Simulation summary

Formula; Symmetry; Theory; Remark; Energy of mixing ΔE_mix (reference states: NaBaNb₂O₆ and LiBaNb₂O₆, both in space group P4/mmm) [meV atom⁻¹]
NaLiBa2Nb4O12; I4/mmm; MS0; doubtful: the cell and its end members may not have kept one structure; -0.158